{"compound": "amorphous-phase HfAl2O5", "system": "reaction Al-O + H2O → Al-OH + H-O of one molecule with one Al-O bond, for one 1.96 Å Al–O linkage taken as typical, its attacked Al having 6 bonds to O and its outgoing O bridging 4 Al at 92°, 102° and 166° to the linkage", "method": "PBE0-D3(BJ) on r²SCAN+rVV10 geometries", "remark": "a learned potential made the glass; the molecule falls apart with no barrier", "theoretical product-state energy gap of the cell at the Gamma point [eV]": 6.53}
{"compound": "NbBr4 on the Si-terminated (10-12) surface of NbSi2", "method": "detailed balance with unit sticking on r²SCAN+rVV10//rev-vdW-DF2", "remark": "the same calculation in rev-vdW-DF2 missed its lab check on binding energies", "log₁₀ of the desorption rate coefficient in s⁻¹ at 200 °C": -15.8, "log₁₀ of the desorption rate coefficient in s⁻¹ at 300 °C": -9.9, "log₁₀ of the desorption rate coefficient in s⁻¹ at 400 °C": -5.7}
{"compound": "reaction of the OH⁻ anion with GeH2(OH)–SnH3 (model compound for GeSn) that cleaves the Ge–Sn linkage in water", "system": "microsolvated by 3 additional H2O, c(etchant) = 1 mol/L, direct path without an adduct", "method": "r²SCAN-D4/SMD//B3LYP-D4", "remark": "this method missed its lab check; the change with temperature is unreliable", "base-10 logarithm of the per-bond Eyring rate in s⁻¹ at 80 °C and an etchant concentration of 1 mol L⁻¹": 0.9}
{"compound": "HfO2:(In,Ta) in the polar Pca2₁ phase, on 3.12% and 3.12% of cation sites respectively", "system": "zero external stress, single Hf30InTaO64 SQS cell, concerted ferroelectric switching by O migration across the cation layers via Pbcm", "method": "DFT (PBEsol)", "remark": "not checked against measurements", "energy barrier for polarization reversal [meV per formula unit]": 165.4, "end-point energy difference of the switching path (final minus initial) at fixed dopant arrangement [meV per formula unit]": -0.1, "ferroelectric polarization Ps along c, half of the total reversal 2P_s [μC cm⁻²]": 68.0}
{"compound": "Ti(C2H5)(CH3)Cl2 dissociation into Ti(CH3)Cl2 and C2H5 on the Al-terminated (110) surface of γ-TiAl", "method": "harmonic transition-state theory on RPBE//rev-vdW-DF2", "remark": "may include the slab's own magnetism", "log10 k_fwd (s⁻¹) at 200 °C": 7.8, "log10 k_fwd (s⁻¹) at 300 °C": 8.8, "log10 k_fwd (s⁻¹) at 400 °C": 9.6, "log10 of the reverse rate constant in s⁻¹ at 300 °C, per site at unit coverages": 7.5}
{"compound": "the reaction CHCHCHCHCCHC* → CCHCHCHCCHC* + H* on Ir(111)", "method": "optB88-vdW//rev-vdW-DF2", "remark": "the same calculation in rev-vdW-DF2 missed its lab check", "activation energy (Ea) relative to the adsorbed reactant state [eV]": 0.61}
{"compound": "transformation of H2O plus GeHF(SiH3)2 into H2 plus GeF(OH)(SiH3)2 under aqueous conditions", "system": "1 mol dm⁻³ in pure water, undissociated forms, no explicit solvent", "method": "ωB97M-V/C-PCM//B3LYP-D4", "remark": "checked against only a few measurements", "reaction free energy at 25 °C [kJ/mol]": -20.2}
{"compound": "fcc Rh(111)/H/fcc Rh(111) junction with 12.4 H atoms per nm²", "system": "bottom-up layer sequence, 0° between close-packed rows, leads aligned with one another", "method": "DFT (PBEsol)", "remark": "the same calculation in r2SCAN missed its lab check; an idealized interface", "smallest work of separation among the possible fracture planes [J/m^2]": 3.28}
{"compound": "In-Ga-Zn oxide (amorphous, 1:1:4 metal atomic ratio)", "system": "In atom (with a share of the trapped electrons; neighbours O at 2.10, 2.12, 2.13, 2.28 and 2.44 Å; nearest metal In at 3.20 Å; 2.17 Å from the defect) at an O vacancy (charge 0; the missing O was bonded to 2 In and 2 Zn; nearest metals In at 1.8 Å, In at 2.2 Å, Zn at 2.4 Å, Zn at 3.0 Å and Zn at 3.4 Å)", "method": "r²SCAN ΔSCF", "remark": "not checked against measurements; a learned potential made the glass; it may ionize in a larger cell", "core-electron binding energy shift ΔCEBE of In 3d from the In mean in the defect-free film [eV]": -0.37}
{"compound": "substrate-free Hf0.5Zr0.5O2 film with a thickness of 8 cation layers, cut parallel to the (011) plane of the polar Pca21 crystal", "system": "polarization along the c axis, alternating Hf/Zr layers, coverage of 1 H2O per 37 Å² on each surface", "method": "r²SCAN+rVV10", "remark": "not checked against measurements; it may have no barrier to the lower form; only metastable", "cation Bader charge averaged over cation layer 7 (layer 1 at the positive polar face) [e]": 2.66, "cation Bader charge averaged over cation layer 8 (layer 1 at the positive polar face) [e]": 2.65}
{"compound": "gas-phase dissociative electron attachment e⁻ + Ni(EtCp)(OH) → Ni(OH) + EtCp⁻", "method": "PBE0-D3(BJ)//ωB97X-D3(BJ)", "remark": "not checked against measurements", "thermochemical onset at 0 K [eV]": 1.82}
{"compound": "N3≡Ga• dangling bond near the Al2O3/Al0.25Ga0.75N(0001) interface", "system": "0.9 Å into the Al0.25Ga0.75N from interface 1, the Ga face, (0001), of Al0.25Ga0.75N against Al2O3, total charge 0, reaction: Ga• + HCl → Ga-Cl + H", "method": "r²SCAN+rVV10", "remark": "one path at one site in one model; the released atom ends up bonded, not free; not checked against measurements", "Ea (forward) [eV]": 0.05, "reverse energy barrier [eV]": 0.61, "energy change of the reaction (products minus reactants) [eV]": -0.56}
{"compound": "the aqueous equilibrium C10H17N2O8⁺ ⇌ C10H16N2O8 + H⁺", "system": "ligand, in any protonation state: ethylenediaminetetraacetate", "method": "ωB97M-V/SMD//B3LYP-D4 with no outer waters and a literature proton hydration energy", "remark": "this method missed its lab check; the method's mean absolute error on like measurements is 3.0 log units", "acid dissociation constant (pKa) at 25 °C": 0.1, "standard Gibbs free energy of reaction at 25 °C [kJ/mol]": 0.5}
{"compound": "adsorbed MoO2Cl2 on clean Pnma NiSi(010), with b the shortest cell edge", "system": "coverage 0.89 × 10¹⁴ cm⁻², molecular state", "method": "rev-vdW-DF2", "remark": "not checked against measurements; may include a relaxation of the slab itself; the thin slab distorts; the surface is metastable, as it has a lower form", "adsorption energy E_ads (negative = exothermic) [eV]": -3.31}
{"compound": "SiH3CH3(ads) → CH3(ads) + SiH3(ads) on Si-terminated t-WSi2(112)", "method": "rev-vdW-DF2", "remark": "not checked against measurements", "reaction energy for separately adsorbed reactants and products [eV]": -1.20}
{"compound": "amorphous InGaZnO4 of low density (5.53 g/cm³)", "system": "O atom (bonded to 1 In, 1 Ga and 1 Zn at 1.85 to 2.05 Å), defect-free, quenched sample 2", "method": "LAK on r²SCAN geometries", "remark": "such values missed their lab check; a learned potential made the glass", "oxygen-17 quadrupolar coupling C_Q [MHz]": 4.34}
{"compound": "zinc-blende GaAs", "space_group": "F-43m", "system": "Cl on As's site, neutral, Cl relaxed off the site, 1e20 defects/cm³", "method": "HSE06 (partly with r²SCAN force constants) + T-matrix and Boltzmann transport", "remark": "the same calculation in r2SCAN missed its lab check; rough, as an atom is too loosely held to be harmonic", "κ_lat at room temperature with the defects modeled as pure mass disorder [W/m-K]": 42.3, "LTC at room temperature with the defect modelled solely by changes in interatomic force constants [W/m-K]": 13.2}
{"compound": "gaseous Ti(OH)3⁻", "system": "singlet, anion of: trihydroxotitanium", "method": "ωB97X-D3(BJ)", "stockholder (Hirshfeld) charge on Ti [e]": 0.04, "net charge of each hydroxo group from Hirshfeld population analysis [e]": -0.35}
{"compound": "reaction Mo(OH)* → Mo* + OH* on Si-terminated Mo3Si(110)", "method": "RPBE//rev-vdW-DF2", "activation energy (Ea) relative to the adsorbed reactant state [eV]": 0.78}
{"compound": "c-In2O3", "system": "(Vac_In–Ga_In) defect complex, charge 0, spin 1/2, on the In site with 6 O at a mean 2.19 Å and the In site with 6 O at a mean 2.19 Å, about C1 symmetry, nucleus: In with 6 O at 2.13 to 2.44 Å, 3.28 Å from the atom with the most spin", "method": "r²SCAN on HSE06 geometries", "indium-115 quadrupole coupling constant eQV_zz/h [MHz]": 197, "atomic spin population (Voronoi partitioning) [electrons]": -0.001}
{"compound": "C out-diffusion at the Ru(10-10) surface", "system": "1.4 C/nm², most stable site at 2.15–4.3 Å depth → most stable site at depth ≤ 2.15 Å", "method": "r²SCAN+rVV10 + harmonic transition-state theory on rescaled rev-vdW-DF2 geometries and vibrations", "log10 k (k in s⁻¹) at 200 °C": -4.2, "log10 k (k in s⁻¹) at 300 °C": -1.2, "log10 k (k in s⁻¹) at 400 °C": 0.9}
{"compound": "an N dangling bond (backed by two Ga and one Al) near the interface of Si3N4 on the polar faces of Al0.25Ga0.75N", "system": "0.9 Å into the Al0.25Ga0.75N from interface 2, the N face, (000-1), of Al0.25Ga0.75N against Si3N4, total charge 0, reaction: N• + H2 → N-H + H", "method": "HISS", "remark": "one path at one site in one model; the released atom ends up bonded, not free; an end point may not be fully relaxed; the path dips below its end; not checked against measurements", "EFS relative to neutral DB + H2(g) [eV]": -0.44}
{"compound": "amorphous SiO2 with 4.1 OH per nm²", "system": "reaction O-H* + SiH2I2 → O-SiHI2* + H2, 1.45 nm² cell", "method": "rev-vdW-DF2//r²SCAN+rVV10", "remark": "not checked against measurements; one patch of a glass that a learned potential made; the slab has a lower form", "adsorbed-product state energy with respect to the isolated reactants [eV]": -1.02, "overall reaction energy, separated reactants to separated products [eV]": -0.98, "energy required to desorb the gaseous product [eV]": 0.05}
{"compound": "TaN", "space_group": "P-6m2", "method": "RPBE on rescaled r²SCAN geometries", "remark": "not checked against measurements", "area-normalized bulk ballistic conductance G_bal/A along [0001] at room temperature [×10¹⁵ S/m²]": 0.0280}